With PBEsol, we obtain for cubic Ti (Pm$\bar{3}$n) a mass density of 4.753 g cm⁻³, a mean nearest-neighbour (NN) spacing of 2.633 angstrom, an a-axis lattice constant of 5.115 angstrom and an average distance from the Ti site to the atoms in its nearest-neighbour shell of 2.947 angstrom. As measured, Ti (hcp, P63/mmc) has a density of 4.506 g/cm³ (298 K). With PBEsol, we obtain for tetragonal Re$_4$Fe$_2$PtPd$_3$ (P4mm) a mass density of 16.35 g cm⁻³, a mean nearest-neighbour (NN) spacing of 2.594 angstrom, an a-axis lattice constant of 3.189 angstrom, a cell length c of 13.70 angstrom and an average distance from the Pd site to the atoms in its nearest-neighbour shell of 2.797 angstrom. Calculations on tetragonal Zr$_2$FeIr$_2$CoAl$_2$ (P$\bar{4}$m2) with PBEsol yield a mass density of 10.44 g cm⁻³, a mean nearest-neighbour (NN) spacing of 2.668 angstrom, an a-axis lattice constant of 4.356 angstrom, a cell length c of 6.169 angstrom and a ⟨d⟩ from the Zr site to its 8 NNs of 2.669 angstrom. With r2SCAN+D3(BJ), we obtain for monoclinic C$_3$HFTe$_3$ (P2$_1$/c) (at 4 GPa) a mass density of 5.426 g cm⁻³, a mean nearest-neighbour (NN) spacing of 1.661 angstrom and an average distance from the F site to the atoms in its nearest-neighbour shell of 1.359 angstrom. With PBEsol, we obtain for CrPt6Mn (P4/mmm) a mass density of 18.37 g cm⁻³, a mean nearest-neighbour (NN) spacing of 2.723 angstrom, an a-axis lattice constant of 3.868 angstrom, a cell length c of 7.718 angstrom and a ⟨d⟩ from the Mn site to its 12 NNs of 2.742 angstrom. Calculations on orthorhombic TaPtSi (Cmcm) with r2SCAN yield a mass density of 14.66 g cm⁻³, a mean nearest-neighbour (NN) spacing of 2.517 angstrom, an a-axis lattice constant of 3.781 angstrom, a lattice constant b of 9.228 angstrom, a cell length c of 5.246 angstrom and a closest interatomic contact involving platinum of 2.482 angstrom. With r2SCAN, we obtain for monoclinic K$_4$NiO$_4$ (C2/m) (spins alternating (001) planes) a mass density of 2.939 g cm⁻³ and a mean nearest-neighbour (NN) spacing of 2.188 angstrom. Calculations on orthorhombic Ta$_6$W$_5$Ru (Immm) with r2SCAN yield a mass density of 17.55 g cm⁻³, a mean nearest-neighbour (NN) spacing of 2.776 angstrom, an a-axis lattice constant of 4.549 angstrom, a lattice constant b of 6.433 angstrom, a cell length c of 13.61 angstrom and a ⟨d⟩ from the Ru site to its 8 NNs of 2.778 angstrom.